| Formula | System | Method | Expectation value of S² (0.45 Å apart) | Expectation value of S² (0.5 Å apart) | Expectation value of S² (0.6 Å apart) | Expectation value of S² (0.7 Å apart) | Expectation value of S² (0.8 Å apart) | Expectation value of S² (0.9 Å apart) |
|---|---|---|---|---|---|---|---|---|
| pair of neutral Ta and Hg atoms in vacuum | most stable electronic state found within the spin-unrestricted approach | scalar-relativistic r²SCAN | 0.75 | 3.76 | 3.76 | 3.84 | 8.76 | 8.76 |